Relaxed structures from a DFT study of an O vacancy near the interface of monoclinic ZrO2(001) on amorphous SiO2

They can include metastable forms and reference structures, such as a clean host or a free molecule. Learned potentials proposed many of the starting structures, and made any amorphous part.

A periodic cell (O355Si78Zr100, charge -1, net moment 1 μB), relaxed in HSE06:
533
Lattice="11.6852 11.6515 0 -11.4247 11.6515 0 0 0 26.6745" pbc="T T T"
O -0.947 1.861 0.14
O 0.534 4.107 0.116
O 1.058 6.756 0.128
O -3.552 8.927 0.134
O 8.006 8.89 0.109
O -8.064 11.428 0.111
O 3.475 11.401 0.099
O -0.815 13.498 0.148
O 0.679 15.772 0.099
O 3.016 20.366 0.131
O 2.926 8.64 0.172
O 1.313 18.464 0.24
O -5.245 15.792 0.333
O 6.371 15.839 0.359
O 0.629 9.351 0.529
O 2.94 13.942 0.547
O -8.623 13.968 0.543
O 0.72 21.042 0.546
O -1.83 5.365 0.571
O -3.904 11.941 0.645
O -1.699 17.021 0.565
Zr 5.758 11.436 0.666
Zr -5.792 11.502 0.667
O 7.651 11.897 0.665
O -6.104 7.101 0.834
Zr -1.457 9.084 0.995
Zr 3.66 18.479 1.027
Zr -1.362 20.733 1.017
Zr 3.882 6.92 1.081
Zr 0.802 2.264 1.286
Zr -3.713 4.523 1.287
Zr 0.942 13.904 1.276
Zr -3.661 16.247 1.263
Zr 9.324 12.449 1.429
Zr -2.24 12.487 1.445
Zr -6.668 14.88 1.433
Zr 4.924 14.86 1.431
Zr 0.171 5.66 1.613
Zr 6.838 7.932 1.634
Zr -9.123 10.194 1.586
Zr 2.432 10.167 1.585
Zr 0.263 17.295 1.628
Zr -4.692 8.063 1.695
O 5.837 9.783 1.84
O -10.207 11.983 1.828
O 1.341 11.971 1.815
O -3.052 14.402 1.845
O 3.811 16.575 1.805
O 3.758 5.017 1.876
O -5.646 9.827 1.908
O 8.514 14.36 1.851
O -0.817 7.434 2.049
O -0.685 19.076 2.051
O -1.364 10.811 2.434
O 10.208 10.806 2.431
O -5.927 13.139 2.393
O 5.638 13.126 2.408
O -3.766 6.229 2.495
O 0.924 3.821 2.593
O 3.298 8.446 2.633
O -8.244 8.461 2.612
O 1.054 15.472 2.584
O -3.563 17.856 2.586
O -2.857 8.742 2.747
O -0.633 1.771 2.789
O 8.726 8.747 2.768
O -7.664 11.062 2.828
O 3.877 11.051 2.833
O -0.5 13.422 2.786
O 1.886 17.983 2.827
O 1.667 6.316 2.908
O -5.078 15.709 2.866
O 6.5 15.698 2.877
O -1.154 5.172 3.264
O 1.246 9.824 3.298
O -3.233 12.237 3.317
O 8.331 12.221 3.319
O -7.894 14.533 3.255
O 3.691 14.526 3.27
O -0.971 16.838 3.291
O 1.391 21.484 3.306
O 5.871 7.591 3.446
O -5.617 7.665 3.535
Zr 2.658 4.684 3.749
Zr -1.973 7.039 3.743
Zr 4.899 9.427 3.744
Zr -11.203 11.668 3.701
Zr 0.353 11.661 3.693
Zr -4.209 13.994 3.719
Zr 7.342 13.964 3.735
Zr 2.792 16.307 3.737
Zr -6.671 9.446 3.783
Zr -1.856 18.704 3.755
Zr -7.42 12.737 4.049
Zr -2.811 10.406 4.113
Zr 8.748 10.389 4.107
Zr 4.139 12.714 4.053
Zr -0.606 3.411 4.189
Zr -5.181 5.753 4.2
Zr 1.786 8.012 4.17
Zr -0.472 15.053 4.193
Zr -5.051 17.392 4.211
Zr 1.921 19.67 4.163
O -4.832 10.127 4.494
O 6.727 10.087 4.484
O -9.468 12.448 4.462
O 2.084 12.449 4.453
O 4.502 17.086 4.521
O -2.618 3.066 4.554
O 4.372 5.402 4.572
O -0.237 7.621 4.62
O -2.483 14.725 4.556
O -0.084 19.273 4.617
O -0.936 10.658 5.076
O 10.623 10.657 5.077
O -5.53 13.005 5.062
O 6.031 12.987 5.072
O 1.441 15.329 5.146
O 1.302 3.686 5.155
O -3.284 5.993 5.154
O -7.888 8.335 5.198
O 3.669 8.331 5.199
O -3.147 17.644 5.19
O -0.299 1.483 5.389
O -2.514 8.456 5.418
O -7.117 10.814 5.393
O 4.445 10.803 5.38
O -0.168 13.132 5.387
O -4.744 15.463 5.436
O 6.803 15.459 5.437
O -2.371 20.102 5.429
O 2.107 6.132 5.477
O 2.234 17.776 5.451
O -7.806 13.745 5.937
O 3.752 13.724 5.941
O -0.979 4.442 6.001
O 1.372 9.064 5.957
O -3.204 11.418 5.954
O 8.347 11.406 5.956
O -0.84 16.079 6.01
O 1.511 20.718 5.955
O -5.55 6.662 6.091
O 6.006 6.695 6.077
Zr 1.608 1.757 6.33
Zr 6.345 11.044 6.326
Zr -5.208 11.059 6.331
Zr 1.741 13.401 6.328
Zr -3.004 4.092 6.39
Zr 3.971 6.412 6.431
Zr -0.611 8.688 6.39
Zr -2.868 15.748 6.397
Zr 4.097 18.063 6.42
Zr -0.469 20.338 6.389
Zr -1.444 12.079 6.737
Zr 10.106 12.074 6.733
Zr -6.069 14.433 6.745
Zr 5.487 14.424 6.744
Zr 0.78 5.11 6.825
Zr -3.792 7.413 6.82
Zr -8.416 9.743 6.779
Zr 3.142 9.737 6.769
Zr 0.914 16.76 6.821
Zr -3.655 19.06 6.831
O -4.767 9.207 7.147
O -9.379 11.55 7.091
O 2.172 11.542 7.083
O 4.433 4.587 7.215
O 6.796 9.206 7.156
O -2.365 13.915 7.189
O 9.186 13.914 7.184
O 4.543 16.228 7.187
O -0.136 6.917 7.29
O -0.002 18.565 7.289
O -0.601 10.379 7.678
O -5.18 12.729 7.691
O 6.375 12.719 7.692
O -0.468 22.03 7.677
O 1.655 3.4 7.763
O -2.926 5.718 7.812
O -7.527 8.039 7.806
O 4.027 8.042 7.813
O 1.787 15.049 7.757
O -2.789 17.367 7.83
O 0.118 1.298 8.002
O -6.71 10.606 7.979
O 4.843 10.602 7.973
O 0.251 12.947 8.001
O -4.327 15.307 8.043
O 7.225 15.305 8.041
O 2.485 5.963 8.095
O -2.11 8.258 8.088
O 2.616 17.617 8.082
O -1.973 19.907 8.094
O 2.018 9.381 8.542
O 2.149 21.035 8.544
O -2.547 11.739 8.554
O 9.012 11.739 8.555
O -7.125 14.105 8.577
O 4.438 14.108 8.58
O -0.324 4.749 8.67
O -4.844 7.097 8.729
O 6.705 7.09 8.73
O -0.186 16.4 8.672
Zr -10.451 11.214 8.924
Zr 1.107 11.208 8.922
Zr -3.443 13.549 8.948
Zr 8.112 13.547 8.946
Zr 3.353 4.248 9.026
Zr -5.832 8.887 8.986
Zr 5.722 8.886 8.985
Zr 3.481 15.898 9.017
Zr -1.236 6.573 9.124
Zr -1.103 18.222 9.127
Zr -6.688 12.266 9.317
Zr 4.871 12.261 9.313
Zr 0.159 2.928 9.418
Zr -2.103 9.932 9.384
Zr 9.452 9.931 9.384
Zr 0.29 14.577 9.415
Zr -4.395 5.258 9.468
Zr 2.511 7.63 9.485
Zr -4.264 16.908 9.477
Zr 2.643 19.281 9.483
O -8.693 11.901 9.716
O 2.864 11.903 9.709
O -4.093 9.605 9.782
O 7.464 9.6 9.785
O -1.838 2.447 9.937
O -1.705 14.097 9.937
O -6.276 16.579 9.928
O 5.277 16.587 9.913
O 0.537 7.169 9.97
O 0.671 18.821 9.968
O -0.227 10.227 10.235
O -0.096 21.879 10.235
O -4.797 12.511 10.292
O 6.76 12.508 10.291
O 2.022 3.208 10.358
O -2.543 5.424 10.449
O -7.115 7.809 10.431
O 4.438 7.809 10.434
O 2.155 14.86 10.351
O -2.41 17.077 10.459
O 0.479 0.994 10.609
O -6.357 10.305 10.565
O 5.198 10.305 10.562
O 0.611 12.643 10.608
O -4.018 14.968 10.58
O 7.533 14.969 10.576
O 2.865 5.634 10.685
O 2.995 17.286 10.675
O -1.773 7.96 10.8
O -1.639 19.611 10.801
O 2.119 8.924 11.148
O -7.074 13.29 11.11
O 4.483 13.284 11.107
O 2.252 20.577 11.146
O -2.52 11.049 11.183
O 9.036 11.047 11.183
O -0.222 3.913 11.303
O -0.089 15.561 11.303
Zr -2.271 3.662 11.639
O -4.805 6.192 11.589
Zr -9.085 12.865 11.58
Zr 2.472 12.863 11.576
Zr -2.137 15.311 11.642
O -4.674 17.844 11.592
Zr 4.749 5.972 11.678
Zr -4.432 10.541 11.658
Zr 7.125 10.538 11.658
Zr 4.88 17.625 11.67
Zr 0.112 8.32 11.763
Zr -5.25 13.875 11.827
Zr 6.305 13.873 11.824
Zr 0.246 19.973 11.76
Zr -7.685 9.546 11.932
Zr 3.869 9.544 11.93
Zr -0.723 11.63 11.882
Zr 10.831 11.631 11.881
Zr 1.567 4.628 12.075
Zr 1.701 16.279 12.068
O -3.952 8.839 12.437
O 7.606 8.838 12.439
O -8.504 11.236 12.386
O 3.048 11.233 12.381
Zr -3.079 7.101 12.458
O -6.387 15.525 12.55
O 5.167 15.523 12.542
Zr -2.944 18.75 12.456
O 1.471 6.937 12.612
O 1.605 18.589 12.606
O -0.475 9.918 12.74
O -0.34 21.57 12.738
O 2.568 2.913 12.908
O -4.182 12.343 12.93
O 7.373 12.342 12.928
O -1.734 13.297 12.887
O 9.821 13.297 12.885
O 2.699 14.564 12.902
O -7.543 7.791 13.048
O 4.01 7.792 13.051
O -6.057 10.608 13.136
O 5.498 10.607 13.132
O -3.752 14.744 13.089
O 7.802 14.743 13.085
O -2.123 4.976 13.152
O -10.744 12.271 13.222
O 0.807 12.269 13.225
O -1.987 16.625 13.153
O -0.853 18.767 13.249
O 3.308 5.457 13.316
O -0.988 7.116 13.254
O 3.441 17.108 13.309
Si 2.728 6.945 13.623
Si -7.394 14.764 13.591
Si 4.16 14.763 13.586
Si 2.861 18.596 13.619
O 0.476 4.832 13.687
O -6.632 13.254 13.655
O 4.921 13.253 13.651
Si -3.138 13.371 13.699
Si 8.417 13.37 13.697
O 0.613 16.483 13.681
Si -0.882 5.622 13.989
Si -0.744 17.274 13.984
O 1.585 9.874 14.312
Si -6.376 11.707 14.277
Si 5.178 11.706 14.273
O 1.718 21.525 14.31
O -3.401 7.007 14.449
O -3.261 18.656 14.448
Si -10.74 11.334 14.525
Si 0.814 11.335 14.53
O 2.303 7.457 15.104
O -0.683 11.06 15.136
O 3.931 11.147 15.094
O 10.869 11.06 15.124
O -7.626 11.156 15.099
O -7.474 15.218 15.096
O 4.079 15.219 15.089
O 2.432 19.107 15.1
O -3.23 13.346 15.325
O 8.326 13.347 15.322
O -5.288 11.901 15.443
O 6.266 11.904 15.439
O -1.045 5.403 15.591
Si 1.633 8.853 15.584
O -0.903 17.056 15.586
Si 1.762 20.503 15.581
O -2.479 9.145 15.687
O 9.074 9.148 15.687
O -9.929 11.996 15.783
O 1.633 11.999 15.783
Si -3.229 7.705 15.877
Si -3.092 19.353 15.876
O 0.102 8.714 16.063
Si -1.091 9.827 16.116
O 0.23 20.369 16.059
Si -0.962 21.483 16.109
Si -8.637 11.183 16.338
Si 2.923 11.183 16.335
Si -4.531 13.034 16.291
Si 7.022 13.038 16.286
O -4.678 7.91 16.542
O 6.883 7.896 16.541
O -5.431 14.379 16.529
O 6.124 14.384 16.52
Si -6.823 15.233 16.558
Si 4.731 15.236 16.551
O -9.042 9.642 16.699
O 2.514 9.645 16.701
O 4.756 5.146 16.911
O 4.881 16.802 16.901
Si -1.193 5.856 17.133
O -2.425 6.893 17.055
Si -1.048 17.509 17.126
O -2.279 18.548 17.053
O -7.935 14.582 17.52
O 3.623 14.583 17.517
O 0.171 6.574 17.623
O -1.201 10.393 17.608
O 10.357 10.412 17.596
O -8.014 11.933 17.61
O 3.555 11.935 17.603
O 0.318 18.222 17.619
O -6.908 7.728 17.727
O 4.644 7.729 17.71
O -4.197 12.397 17.739
O 7.352 12.402 17.735
Si -5.408 8.356 17.892
Si 6.144 8.356 17.882
Si 4.217 6.191 18.031
O -5.19 9.948 17.998
O 6.366 9.948 17.978
Si 4.357 17.836 18.037
O -1.426 4.689 18.277
O 2.635 6.088 18.252
O -1.283 16.334 18.26
O 2.777 17.732 18.276
Si -8.355 13.308 18.402
Si 3.21 13.306 18.399
O 1.501 1.662 18.75
O 1.642 13.303 18.747
Si -4.47 11.166 18.785
Si 7.081 11.164 18.773
Si 1.188 6.435 18.862
Si 1.324 18.083 18.867
Si -1.411 10.697 19.165
Si 10.14 10.704 19.154
O -4.861 7.736 19.299
O 6.68 7.744 19.296
O 4.981 5.727 19.372
O -3.017 10.799 19.427
O 8.534 10.798 19.414
O 5.141 17.358 19.362
O -0.628 12.06 19.523
O 10.919 12.066 19.526
O 1.262 7.805 19.695
O -7.429 13.371 19.705
O 4.137 13.371 19.701
Si -0.62 16.048 19.744
O 1.389 19.454 19.698
Si -0.754 4.406 19.759
O 0.625 5.26 19.822
O 0.752 16.91 19.822
Si 0.387 1.471 19.914
O -5.535 11.519 19.946
O 6.015 11.505 19.937
Si 0.527 13.115 19.91
O -0.246 14.515 20.044
O -0.605 21.173 20.034
O -0.386 2.871 20.057
O -0.73 9.522 20.055
Si -5.376 6.471 20.162
Si 6.164 6.48 20.16
O -4.138 5.483 20.406
O -4.027 17.132 20.382
O -9.731 10.203 20.516
O 1.834 10.202 20.519
Si 0.719 9.015 20.59
Si 0.838 20.668 20.582
Si -6.587 12.458 20.728
Si 4.977 12.456 20.723
O -1.726 4.842 20.98
O -1.61 16.473 20.952
O -10.237 12.636 21.258
O 1.324 12.635 21.257
Si -3.185 5.019 21.624
O -6.049 6.867 21.59
O 5.511 6.877 21.596
Si -9.334 11.321 21.636
Si 2.229 11.322 21.639
O -7.732 11.643 21.576
O 3.831 11.649 21.577
O -5.625 13.432 21.568
O 5.954 13.423 21.555
Si -3.066 16.669 21.594
O 0.587 8.573 22.146
O -6.194 15.918 22.102
O 5.396 15.905 22.101
O 0.686 20.234 22.138
O -3.677 15.268 22.198
O 7.904 15.254 22.211
Si -5.186 14.698 22.446
Si 6.395 14.679 22.447
Si 5.092 5.769 22.702
Si 5.215 17.406 22.691
O -3.049 17.861 22.712
O -3.2 6.197 22.76
O -9.786 10.69 23.079
O 1.78 10.693 23.082
O 3.725 17.526 23.24
O 3.627 5.932 23.302
Si 0.816 9.422 23.508
Si 0.912 21.087 23.497
O -5.309 17.542 23.944
O -5.485 5.911 23.96
O 6.203 14.127 23.963
O -5.368 14.155 23.967
Si -3.906 18.306 24.033
O -0.505 21.607 24.04
Si -4.071 6.652 24.071
O -0.612 9.919 24.052
O -4.318 8.225 24.322
O 7.266 8.226 24.284
O -1.183 12.353 24.434
O 10.369 12.388 24.444
O -0.11 3.017 24.518
O -0.087 14.658 24.524
O 1.877 16.325 24.462
O 1.767 4.844 24.571
O -3.132 10.465 24.561
O 8.414 10.485 24.56
O 1.423 8.506 24.689
O -7.888 13.123 24.674
O 3.687 13.101 24.682
Si 3.38 16.84 24.677
O 1.484 20.153 24.684
Si 3.303 5.265 24.755
O -0.765 5.506 24.855
Si -1.613 10.85 24.891
Si 9.927 10.883 24.894
O -0.574 17.196 24.862
Si -6.604 14.108 24.99
Si 4.968 14.093 24.989
O 4.324 15.565 25.025
O -7.255 15.575 25.05
Si 0.373 4.419 25.192
Si 0.489 16.031 25.166
Si -0.328 1.645 25.305
Si 7.401 9.472 25.339
Si -0.221 13.275 25.305
O -3.136 17.71 25.324
O -3.317 6.061 25.377
Si -4.161 9.484 25.355
O 6.061 10.271 25.726
O 1.282 12.734 25.749
O -5.491 10.296 25.755
O -10.272 12.711 25.765
O 3.592 17.871 25.846
Si -1.778 6.254 25.868
O 3.663 6.274 25.922
Si -1.622 17.912 25.862
O -1.386 7.784 26.082
Si 2.915 12.744 26.069
Si -8.64 12.76 26.072
O -1.187 19.427 26.097
Si 1.435 8.236 26.29
Si 1.513 19.951 26.288
O -6.181 13.482 26.437
O 5.397 13.503 26.449
O -1.476 10.841 26.506
O 10.06 10.852 26.51
